DFT results

Formula, System, Theory, Remark, Result
amorphous Ta2O5 with 4.7 OH per nm², "reaction [C4H9S]* + MoO2Cl2 → Cl* + [C4H9S]MoO2Cl at a full inhibitor layer of butanethiol (bound by BuSH + OH* → C4H9S* + H2O; 3.1 per nm²), less one molecule per cell,, 1.27 nm² cell, gas at 10 Pa", transition-state theory on HSE06-D3(BJ)//r²SCAN+rVV10, not checked against measurements; one patch of a glass that a learned potential made; the slab has a lower form; with estimated vibrations, "Arrhenius Ea of the reaction from the adsorbed state at 400 °C 0.49 eV; log10 of the rate constant from the adsorbed state in s⁻¹ at 400 °C 9.2; log10 of the rate constant of the reverse reaction in s⁻¹ at 400 °C 8.9; Ea,des of the gaseous product at 400 °C (Arrhenius) 1.26 eV; log10(k_des/s⁻¹) of the gaseous product at 400 °C 10.1; log10 of the reactive sticking probability at 400 °C -0.3"
bare TiN(100), "reaction [C2H3O2]* + Zr(NMe2)4 → NMe2* + [C2H3O2]Zr(NMe2)3* (Zr(NMe2)4 = tetrakis(dimethylamido)zirconium) at a full inhibitor layer of acetic acid (bound by AcOH → C2H3O2* + ½ H2; 5.6 per nm²), 1.78 nm² cell, gas at 10 Pa", transition-state theory on r²SCAN+rVV10, not checked against measurements; a higher saddle may lie on the way; an unconfirmed saddle; its electronic state is in doubt; with estimated vibrations, "Arrhenius Ea of the reaction from the adsorbed state at 250 °C 1.85 eV; log10 A (s⁻¹), reaction from the adsorbed state, 250 °C 7.4; log10 of the rate constant from the adsorbed state in s⁻¹ at 250 °C -10.4; log10 of the gross forward rate per site in s⁻¹ at 250 °C, not corrected for the reverse reaction -21.0"